Computed values

compound & space group & system & functional & remark & surface energy σ [J/m2] \\
\hline
Ge2 Rh2 U1(100) slab & #129 & 6.2 Å film & r2SCAN+SOC & not the ground state; doubtful: it includes the strain energy of another functional's geometry & 1.40 \\
Cr2 Fe5(001) slab & #139 & 9.6 Å film & DFT-r2SCAN & - & 3.24 \\
Hf1 N1 Ti2(100) slab & #65 & 11.4 Å film & r2SCAN+SOC & - & 2.06 \\
ScNi5Al4 & P4/mmm & (110) surface, 4.1 Å film & DFT-PBEsol & - & 1.68 \\